First-principles data

| formula | symmetry | case | theory | remark | result |
|---|---|---|---|---|---|
| cubic TiSrO3 | Pm-3m | point defect Pd_i | HSE06 hybrid DFT | this charge state isn't settled | Pd–O nearest-neighbour bond length for charge +4 1.92 Å; Pd–O nearest-neighbour bond length for charge +2 2.00 Å; Pd–O nearest-neighbour bond length for charge +1 2.14 Å; Pd–O nearest-neighbour bond length for charge 0 2.06 Å |
| rhombohedral BaTiO3 | R3m | Pd on Ba's site | DD-RSH-CAM | - | Pd–O nearest-neighbour bond length for charge -1 2.21 Å; distance of the Pd atom from the lattice site, charge -1 0.53 Å; Pd–O nearest-neighbour bond length for charge -2 2.67 Å; distance of the Pd atom from the lattice site, charge -2 0.38 Å |
| ordered inverse spinel SnZn2O4 | P4122 | point defect Pd_Sn | DD-RSH-CAM | - | Pd–O nearest-neighbour bond length for charge +2 1.97 Å; distance of the Pd atom from the lattice site, charge +2 0.15 Å; Pd–O nearest-neighbour bond length for charge +1 1.95 Å; distance of the Pd atom from the lattice site, charge +1 0.07 Å; Pd–O nearest-neighbour bond length for charge 0 1.97 Å; distance of the Pd atom from the lattice site, charge 0 0.06 Å |